Computed values

Crystal	Symmetry	System	Method	Result
(010)-oriented Ag2Te3S surface	Cc, no. 9	12.0-Å-thick slab	GGA-PBEsol	average nearest-neighbor distance 2.616 Å; slab thickness between the outermost nuclei 11.64 Å; min. internuclear distance 2.451 Å
MgRuGa	-	(110) thin film, approximately 14 Å thick, with Sn on the outermost Ga sites	GGA-PBEsol	average nearest-neighbor distance 2.584 Å; distance between the outermost atomic planes 11.86 Å; dNN between a substituted site and the rest of the film 2.665 Å
Co2Ag2Cu	-	(001) film, about 11 Å thick (on the ordered crystal's own axes), with Ru for the outermost Ag	GGA-PBEsol	average nearest-neighbor distance 2.457 Å; distance between the outermost atomic planes 8.746 Å; dNN between a substituted site and the rest of the film 2.430 Å
(0001)-oriented YGa3 surface	R-3m, no. 166	9.2-Å-thick slab	r²SCAN	average nearest-neighbor distance 2.781 Å; slab thickness between the outermost nuclei 6.806 Å; min. internuclear distance 2.670 Å